{"formula": "TiSnO4", "sg": "Cm", "xc": "DFT-r2SCAN", "DOS effective mass m_d* of the conduction band [m₀]": 1.4, "effective density of states in the conduction band at 300 K [per cm³]": 4.3e+19, "energy separation between the two lowest conduction bands [eV]": 0.47, "effective mass (holes) [m₀]": 1.7, "hole density-of-states effective mass [m₀]": 1.7, "valence-band effective DOS at 300 K [per cm³]": 5.5e+19}